Compound & Case & Method & Remark & Initial-state contribution to the chlorine 2p3/2 chemical shift from chlorine bonded to molybdenum in MoO$_2$Cl$_2$ vapour [eV] \\
\hline
hydroxyl-covered hexagonal La$_2$O$_3$(0001) bearing 10.0 OH groups per square nanometer & Cl atom (bonded to Mo; accepting an H bond from O) of intact adsorbed MoO2Cl2, adsorbed at a surface density of 0.83 × 10¹⁴ per cm² & r2SCAN ΔSCF on r2SCAN+rVV10 geometries & not checked against measurements; one of several forms of this termination; the surface is metastable, as it has a lower form; partly dissociated, with a bond stretched by over 18%; a bond of the surface opens & -3.28 \\